{"formula": "calcium platinum silicide (Ca3Pt7Si4)", "sg": "No. 12", "case": "compare: mixture", "xc": "RPBE", "RPBE band gap [eV]": 0.00}
{"formula": "Hf2AlN MAX phase", "sg": "No. 194", "case": "compare: mixture", "xc": "RPBE", "RPBE band gap [eV]": 0.00}
{"formula": "potassium nickel arsenide (K2Ni12As7)", "sg": "No. 174", "case": "compare: mixture", "xc": "RPBE", "RPBE band gap [eV]": 0.00}